the reaction Ru(cod)(CO)3(g) + 8 (CH3)2NNH2(g) → Ru(s) + 8 CH3NCH2(g) + 8 HCN(g) + 3 CO(g) + 14 H2(g), cod: 1,5-cyclooctadiene
functional: rev-vdW-DF2
remark: this method missed its lab check, putting depositions too far uphill
electronic energy of reaction: 17.78 eV
ΔG$_{rxn}$ (200 °C, each gas at 1 bar): -3.24 eV
ΔG$_{rxn}$ (300 °C, each gas at 1 bar): -6.74 eV
ΔG$_{rxn}$ (400 °C, each gas at 1 bar): -10.28 eV